Simulation summary

BaRh₃Cd₂ (P6/mmm, #191) by DFT (PBEsol) => bulk modulus K 110 GPa
C10Br8 (P21/c) by SevenNet-0+D3(BJ) (machine-learned potential) => bulk modulus K 10 GPa
NaCuSe (P6₃/mmc, #194) by WC => bulk modulus K 44 GPa
Mg₄PdZn₂ (R-3m, #166) by PET-OMat-S (machine-learned potential) => bulk modulus K 51 GPa